Calculated properties

1. MoWSe₃Te [No. 26], freestanding sheet, 1-layer-thick film: PBE+D3(BJ) (remark: doubtful) electron affinity 3.85 eV
2. InN [No. 216], (110) surface, thickness t = 10.6 Å: PBEsol electron affinity 4.86 eV; vs measured: InN (P63mc): electron affinity = 5.8 eV (approximate)
3. Sn2SSe3 [P-3m1], sheet, 2 layers: PBE+D3(BJ) electron affinity 5.31 eV
4. Ta₂O₅ [No. 65], (010) surface, thickness t = 13.0 Å: PW91 electron affinity 4.54 eV; vs measured: Ta2O5 (phase not stated): electron affinity = 3.3 eV
5. Bi2InSb3Te9 [Cm], sheet, 1 layer: PBE+D3(BJ) (remark: doubtful) electron affinity 4.53 eV
6. brucite-type H₂FeO₂, freestanding sheet, 1-layer-thick film: r2SCAN+rVV10 (remark: doubtful) electron affinity 1.30 eV
7. Al₄PAs₃ [No. 8], (010) surface, thickness t = 7.9 Å: LDA electron affinity 4.02 eV
8. ZrSSe [No. 164], freestanding sheet, 2 ML: r2SCAN+rVV10 electron affinity 5.82 eV
9. Cd₂SrP₂, (0001) thin film, ~15 Å thick, indexed on the ordered crystal's axes, outermost Cd replaced by Zn: PBEsol electron affinity 4.58 eV
10. ZrHfO₄ [No. 88], (110) surface, thickness t = 5.4 Å: RPBE electron affinity 2.06 eV
11. SiS2 [P21/c], sheet, 1 layer: PBE+D3 electron affinity 3.07 eV
12. Al₄P₃As [No. 8], (010) surface, thickness t = 5.9 Å: rev-vdW-DF2 electron affinity 5.30 eV
13. Al₂GaN₃, (010) thin film, slab thickness ca. 14 Å, Miller indices {110} in the underlying cubic lattice, Sc substitution at the outermost Al positions: PBE electron affinity 1.95 eV
14. MoWSe₄ [No. 59], freestanding sheet, 1-layer-thick film: LDA electron affinity 3.96 eV
15. wurtzite GaP [No. 186], (112̄0) surface, thickness t = 11.5 Å: RPBE+D3 electron affinity 3.76 eV; vs measured: GaP (F-43m): electron affinity = 4 eV (300 K)
16. Janus SnSSe [No. 156], freestanding sheet, 4 ML: PBE0@PBE (remark: doubtful) electron affinity 5.46 eV
17. 4H-SnS₂, freestanding sheet, 5 ML: LDA (remark: doubtful) electron affinity 5.59 eV; vs measured: SnS2 (P-3m1): electron affinity = 4.16 eV (single crystal, 300 K, slight surface contamination, possible band bending, XPS and IPES)
18. NaCl, (001) thin film, thickness ≈ 14 Å, Li substituted for the outermost Na: r2SCAN electron affinity 1.69 eV
19. AlBiS₃ [No. 156], freestanding sheet, 1-layer-thick film: r2SCAN+D4 (remark: doubtful) electron affinity 3.33 eV
20. NbScN₂Br₂, freestanding sheet: PBEsol (remark: doubtful) electron affinity 6.11 eV
21. GeSe2 [P-3m1], sheet, 1 layer: r2SCAN electron affinity 5.69 eV
22. brookite TiO₂, (010) surface, thickness t = 9.2 Å: r2SCAN electron affinity 5.25 eV; vs measured: TiO2 (rutile, P42/mnm): electron affinity = 4 eV (single crystal, vacuum-reduced n-type, derived using Au work function 4.9 eV, Au Schottky barrier height)
23. antifluorite SnMg₂, (111) surface, thickness t = 7.9 Å: PBE electron affinity 3.07 eV
24. InSbSTe₂ [No. 160], freestanding sheet, 2 ML: PBEsol+D3(BJ) (remark: doubtful) electron affinity 5.26 eV
25. Sb₄S₃SeTe₂, freestanding sheet: PBEsol (remark: doubtful) electron affinity 4.57 eV
26. Bi₂MnTe₄, freestanding sheet: PBEsol electron affinity 4.16 eV
27. AlGaIn₂N₄ [No. 8], (010) surface, thickness t = 8.4 Å: BLYP electron affinity 4.16 eV
28. tetradymite-type Sb₂SeTe₂, freestanding sheet, 1-layer-thick film: PBE+D3(BJ) electron affinity 4.21 eV
29. SiO₂, (100) thin film, thickness ≈ 10 Å, S substituted for the outermost O: PBEsol electron affinity 3.81 eV
30. PbO [P4/nmm], sheet, 1 layer: LDA electron affinity 2.35 eV
31. ZrHfS₄ [No. 12], freestanding sheet, 2 ML: PBE0@PBE electron affinity 4.59 eV
32. BiSbTe3 [Cm], sheet, 2 layers: PBE+D3 electron affinity 4.33 eV